Compound & Space group & System & Method & Result \\
\hline
Cs$_{4}$SnS$_{4}$ & P-43m, #215 & under uniaxial strain of +1.5% in the [110] direction & GGA-PBE & E(ε) − E(0) 0.268 meV atom⁻¹; uniaxial stress (+ tensile, − compressive) 0.166 GPa \\
Ta$_{3}$Nb$_{2}$VN$_{6}$ & Pm, #6 & under biaxial strain of -2% in the (100) plane & GGA-PBE & cell volume per atom 10.3 A^3/atom \\